First-principles data

| crystal | symmetry | system | theory | density of states within about 0.2 eV of the Fermi level [states/eV per atom] |
|---|---|---|---|---|
| Nb5Pd | Cmmm | biaxially strained by -2% in the (010) plane | DFT-LDA | 0.905 |
| PtNi2Ge4 | R-3m | - | vdW-DF2 | 0.355 |